DFT results

FePdNi2 [R3m], -3% uniaxial strain along [0001], other dimensions held by MACE-MPA-0 (machine-learned potential) -> E(ε) − E(0) 13.17 meV atom⁻¹, tension-positive uniaxial stress -11.50 GPa
TiCo2Al [P4/mmm] by PBE+D2 -> magnetic moment per atom 0.21 μB per atom [experiment: TiCo2Al (L2_1, Fm-3m): saturation moment per atom = 0.177 μB]